At the PET-MAD (a learned potential) level, the B jump along Si⁰–Si³⁺–O at Si(001)/SiO$_2$ with interface roughness (entry 61, d_Si–Si = 2.32 Å, θ_Si–O–Si = 171°) shows a reaction energy of the hop of -0.593 eV and a migration energy barrier of 0.855 eV.